monoclinic silver metagermanate (Ag2GeO3) in Cc by r2SCAN+D3(BJ) -> calculated band gap 0.85 eV; vs experiment: Ag2GeO3 (phase not stated): band gap = 1.8 eV
cubic AsCu3Se4 in P-43m, uniaxially strained by -3% along [001], zero transverse strain by MVS -> density of states within about 0.2 eV of the Fermi level 0.269 states/eV per atom
orthorhombic Co7Pd in Imm2 by DFT (PBEsol) -> density of states within about 0.2 eV of the Fermi level 0.869 states/eV per atom, spin polarisation near the Fermi level -65.57 %, largest spin moment on one atom 1.709 μB
Ca4As2BrI in R-3m by r2SCAN meta-GGA -> hole mass (harmonic mean over directions) 0.651 m_e, shear modulus (Hill average) 21.49 GPa, Young's modulus (Hill average) 53.34 GPa, elastic constant C11 72.50 GPa, elastic constant C12 21.01 GPa
trigonal NbPtSn2Te8 in P3m1 by HSE06 hybrid DFT -> density of states within about 0.4 eV of the Fermi level 0.408 states/eV per atom
zinc-blende CdSe in F-43m, +0.75% uniaxial strain along [111] by GLLB-SC -> hole mass (harmonic mean over directions) 0.235 m_e; vs experiment: unstrained CdSe (P63mc): hole mass = 0.6 m_e
cubic Au2NbZn in Fm-3m by MACE-MPA-0 (machine-learned potential) -> longitudinal speed of sound in a polycrystal 3.539 km/s, transverse speed of sound in a polycrystal 1.167 km/s, elastic Debye temperature 152.7 K
orthorhombic Ag2CuLi3 in Amm2, -3% biaxial strain in (001), no Poisson relaxation by HSE06 hybrid DFT -> calculated band gap 0.00 eV